Computed values

When a N-on-O substitution in theta-aluminum(III) oxide [C2/m] (O site surrounded by 3 Al atoms averaging 1.83 Å away, m_tot(q = +3) = 0 μB, m_tot(q = +2) = 1 μB) is calculated with HISS (remark: it has rearranged away from the named sites; the same atoms are lower as another defect; a lower electronic state was found; the carrier changes its orbital on the way; one vibration describes it poorly; such barriers missed their lab check, and real ones can be far lower), the classical capture barrier from the configuration-coordinate curves (hole capture at charge +2) is 0.61 eV.
When the reaction HCOOH* → COOH* + H* on Ru(0001) precovered with 0.6 cymene per nm² (1.59 nm² cell, cymene: p-cymene) is calculated with RPBE//rev-vdW-DF2, the activation barrier from the adsorbed reactant is 0.46 eV and the reverse activation barrier from the separately adsorbed products is 1.11 eV.
We ran RPBE//rev-vdW-DF2 on the surface reaction SiH2Cl2(ads) → SiHCl2(ads) + H(ads) on Co/Si-terminated CoSi(100) initially covered with PF3 at 4.3 per nm² (supercell area of 1.17 nm²) (remark: not checked against measurements) and found that its reaction energy (each species adsorbed separately) is 0.06 eV.
We ran LAK ΔSCF on r²SCAN geometries on a Ga atom (neighbours O at 1.84, 1.87, 1.95 and 2.31 Å; H at 1.67 Å; nearest metal Ga at 3.15 Å; 1.67 Å from the defect) at an O vacancy holding one H (charge +1; as H on metal; the missing O was bonded to 3 Ga; nearest metals Ga at 1.7 Å, Ga at 2.1 Å, Ga at 2.3 Å, Ga at 3.3 Å and Ga at 3.3 Å) in amorphous Ga2O3 (remark: not checked against measurements; a learned potential made the glass; without the cell's charged background, about 0.2 eV higher per unit of positive charge) and found that its core-level Ga 2p binding-energy shift (relative to its element's mean in the defect-free film) is 0.22 eV.
When H2O2-mediated In–O bond scission in the In2O3 model cluster InF2(H2O)-OIn(OH)2(H2O) in water without cleavage of the etchant's O–O bond (explicit solvation by 3 further H2O, 1 mol dm⁻³ etchant, mechanism in which the metal first coordinates the new ligand) is calculated with ωB97M-V/SMD//B3LYP-D4 (remark: this method missed its lab check; includes the metal's uptake of water; the metal may hold too few waters; forms with a further bridge, which can be much lower, were left out), the Gibbs energy of the reactant complex relative to the separated reactants (25 °C) is -70.3 kJ/mol, the Gibbs energy of the first transition state relative to the separated reactants (In-O forms, 25 °C) is -45.9 kJ/mol, the Gibbs energy of the first intermediate relative to the separated reactants (with the bond whole and a new group other than water on the metal, 25 °C) is -65.7 kJ/mol, the Gibbs energy of the second intermediate relative to the separated reactants (with the bond whole and a new group other than water on the metal, 25 °C) is -66.1 kJ/mol and the Gibbs energy of the product complex relative to the separated reactants (25 °C) is -42.8 kJ/mol.
When Al on Zr's site next to Cl on O's site in monoclinic ZrO2 [P21/c] (charge -1, spin 1/2, on the O site with 3 Zr at a mean 2.09 Å, about C1 symmetry, nucleus: Zr with 7 O at 2.05 to 2.30 Å, 3.29 Å from the atom with the most spin) is calculated with r²SCAN on HSE06 geometries (remark: hardly checked against measurements for such a metal; much of the isotropic part may be the PAW potential's error; the isotropic part is numerically unsure by about 3 MHz; the orbital term is left out, and may be large; the isotropic part lacks core polarization; in a test radical the isotropic part was over 25% off the all-electron value), the isotropic ⁹¹Zr hyperfine coupling a is 9.18 MHz.
We ran HSE06 hybrid DFT on La on Zr's site next to N on O's site in HfZrO4 [Pc] (an ordered alloy, in its lowest form at each charge) (remark: the supercell may bias an open shell's anisotropy; a charge isn't stable at this strain; not checked against measurements) and found that its change in formation energy at a hydrostatic volume change of -1.5% (charge +1, Fermi level at the valence band top) is 357 meV and its change in formation energy at -1% strain under uniaxial stress along [100] (charge +1, Fermi level at the valence band top) is 135 meV.
We ran PBEsol (partly with r²SCAN force constants) + T-matrix and Boltzmann transport on K on Si's site in β-Si3N4 [P63/m] (charge -3, K relaxed off the site, like an interstitial beside a vacancy, no free-carrier scattering, 1e20 defects/cm³, averaged over directions) (remark: the same calculation in r2SCAN missed its lab check on dopants that give free carriers; the defect's scattering is probably a little low; this method makes the pure crystal's conductivity far too high; rough, as a distortion around the defect is nearly unstable) and found that its lattice thermal conductivity at 200 K is 86.9 W/(m K), its lattice thermal conductivity at 400 K is 51.2 W/(m K) and its lattice thermal conductivity at 600 K is 38.0 W/(m K).
We ran HSE06 hybrid DFT on Ga on Zn's site next to a vacancy of In in InGaZnO4 [P2/m] (with its cations ordered, on the In site with 6 O neighbours at a mean 2.19 Å, net spin 1 μB at charge +1 and 2 μB at charge 0, in a metastable form at charge +1) (remark: may be a broken-symmetry spin state; one charge is never the lowest (negative U); the same atoms are lower as another defect) and found that its transition level above valence band (+1/0) is 0.53 eV and its transition level below conduction band (+1/0) is 2.49 eV.
We ran HSE06 hybrid DFT on a Cu-on-Si substitution in zincblende SiGe (ordered compound, not a random alloy, M_tot(q = -1) = 0 μB, M_tot(q = -2) = 1 μB) (remark: the spin is unsure; such barriers missed their lab check, and real ones can be far lower) and found that its classical capture barrier from the configuration-coordinate curves (electron capture at charge -1) is 0.31 eV, its Marcus capture barrier (electron capture at charge -1) is 0.28 eV and its Marcus capture barrier (hole capture at charge -2) is 1.15 eV.
When a vacancy–vacancy defect pair (V_Zn–V_Se) in zincblende zinc monoselenide [F-43m] (charge -2, atom: Zn with 3 Se at 2.55 to 2.61 Å and 2 Zn at 2.89 Å, 1.8 Å from the defect) is calculated with PBEsol ΔSCF on r²SCAN geometries (remark: such values missed their lab check, which had only other elements), the core-level Zn 2p binding-energy shift (relative to the perfect crystal) is -0.55 eV.
When an ordered monolayer of the thiol C18H38S (R-SH → RS* + ½ H2, R = octadecyl) on clean Ta(110) is calculated with BEEF-vdW on rev-vdW-DF2 geometries (remark: this kind of calculation missed its lab check), the packing density with the lowest energy per molecule (out of 3.72, 4.35 and 5.21) is 4.35 molecules/nm².
We ran HSE06 on r²SCAN+rVV10 geometries on Na-Al codoped zincblende ZnO with 25% and 25% of the cations replaced, respectively (no applied stress, one SQS realization with cell contents Zn24Na12Al12O48) (remark: not checked against measurements) and found that its highest filled level relative to the wurtzite phase's (aligned at the anions) is -0.06 eV and its lowest empty level relative to the wurtzite phase's (aligned at the anions) is -0.06 eV.
When an O atom (bonded to 3 Ga at 1.86 to 1.97 Å) in amorphous Ga-Zn-O with Ga:Zn = 5:1 (melt-quench model no. 3, without defects) is calculated with HSE06 on r²SCAN geometries (remark: such values missed their lab check; a learned potential made the glass), the quadrupole coupling C_Q of ¹⁷O is 5.38 MHz.
We ran r²SCAN+rVV10//rev-vdW-DF2 on SiH3CH3 on C6H6-covered C54 TiSi2(111) (Si-terminated, initially 1.7 C6H6/nm²) (supercell area of 1.82 nm²) (remark: the same calculation in rev-vdW-DF2 missed its lab check on clean surfaces; an adsorbed state may be short-lived; the clean surface's cell may differ in width; it binds differently on the clean surface) and found that its change in adsorption energy from the clean surface (positive if weaker) is -0.04 eV.
We ran HSE06-D3(BJ) on r²SCAN+rVV10 geometries on one N atom on free-standing graphene with a trivacancy (landing-site geometry) (remark: bonds of the sheet break open) and found that its net spin moment is 1 μB.